Calculated properties

Calculations on VTaSe4 (P2/c, No. 13) with GGA-PBEsol yield a Se-site bond length averaged over the 3 nearest neighbours of 2.509 Å. Calculations on CrSeBr (C2/m, No. 12) with r2SCAN+rVV10 yield a Se-site bond length averaged over the 3 nearest neighbours of 2.470 Å. With r2SCAN+D3(BJ), we obtain for NbSn2PtSe8 (P2/m, No. 10) a Se-site bond length averaged over the 3 nearest neighbours of 2.643 Å. Calculations on Al2GaSe3 (C2/m, No. 12) with HSE06+D3 yield a Se-site bond length averaged over the 3 nearest neighbours of 2.457 Å. With r²SCAN, we obtain for WTiSn2Se8 (C2/m, No. 12) a Se-site bond length averaged over the 3 nearest neighbours of 2.656 Å. With HSE06+D3, we obtain for ordered Al0.5Ga0.5Se (Cm, No. 8) a Se-site bond length averaged over the 3 nearest neighbours of 2.454 Å. Calculations on ordered SnTe0.125Se0.875 (Cm, No. 8) with r2SCAN+rVV10 yield a Se-site bond length averaged over the 3 nearest neighbours of 2.774 Å. With r²SCAN, we obtain for WAlSe4 (C2/m, No. 12) a Se-site bond length averaged over the 3 nearest neighbours of 2.560 Å.